First-principles data

| Crystal | Symmetry | Case | Theory | Volume [A^3/atom] |
|---|---|---|---|---|
| intermetallic VCo$_2$Zn | No. 123 | - | hybrid DFT (HSE06) | 11.4 |
| stannite copper zinc germanium sulfide | No. 121 | - | PET-MAD-S 1.6 (machine-learned potential) | 18.6 |
| Mg2HgGe | Fm-3m | - | hybrid DFT (HSE06) | 20.2 |
| Na$_2$CaO$_2$ (sodium calcium oxide) | No. 164 | - | DFT-PBEsol | 13.7 |
| Cu$_2$ZnCdV$_2$O$_8$ | No. 12 | +4.5% (001) biaxial strain | DFT (r2SCAN) | 12.2 |
| Li6AsP | P-3m1 | 2 + 2 superlattice | DFT-PBEsol | 15.0 |
| intermetallic ZrPd$_2$Zn$_3$ | No. 99 | - | DFT-PBEsol | 15.1 |
| In5P2Sb3 | R3m | - | DFT-PBEsol | 30.8 |
| Li$_4$Ag$_3$AuS$_4$ (lithium silver gold sulfide) | No. 12 | - | DFT (r2SCAN) | 19.1 |
| ZrS$_2$Br$_2$ | No. 12 | +2% (001) biaxial strain | DFT (LDA) | 25.1 |
| intermetallic Ni$_2$CuAl$_3$ | No. 164 | - | TM | 12.0 |
| KTlCu4Nb2S8 | Pm | +1% biaxial strain in the (100) plane | DFT (r2SCAN) | 23.9 |